trigonal PbTiTeO₆ (P3̄1c, no. 163) by r2SCAN meta-GGA => shortest Te–O bond length 1.93 angstrom, shortest Ti–O bond length 1.97 angstrom, shortest Pb–O bond length 2.57 angstrom